## zinc-blende Si0.5Ge0.5, Y incorporated on the Si sublattice, an ordered alloy, charge +1, atom: Ge with 3 Si at 2.40 to 2.41 Å and 1 Y at 2.86 Å, 2.9 Å from the defect
PBEsol ΔSCF on r2SCAN geometries results
remark: such values missed their lab check; one k-point can split like atoms by about 0.3 eV
binding-energy shift of the Ge 2p photoemission peak from its position in the defect-free material: -0.38 eV

## gas-phase dissociative electron attachment e⁻ + Zr(vinyl)(OMe)3 → Zr(vinyl)(OMe)2⁻ (rearranged) + OCH3
B2GP-PLYP-D3(BJ)//ωB97X-D3(BJ) results
remark: not checked against measurements; a ground state's spin is unsure
0 K thermochemical threshold energy: 4.79 eV

## gas-phase reaction SnOBr2⁻ → SnBr2⁻ + O
ωB97M-V//ωB97X-D3(BJ) results
remark: not checked against measurements
energy change on dissociation at 0 K: 3.61 eV

## tetragonal (P42/nmc) HfO2, clamped to the polar phase's (101) plane at +1% biaxial strain, in its own lowest orientation
r2SCAN+rVV10 results
remark: this method missed its lab check; functionals disagree widely
mean static k value at fixed strain: 80.3
static κ normal to the film at fixed strain, fourfold axis about 45° off the film normal: 62.7
minimum principal value of the static relative permittivity tensor at fixed strain: 16.6
middle eigenvalue of the static dielectric tensor at fixed strain: 106.3
ε_max^S (static, largest principal value): 118.0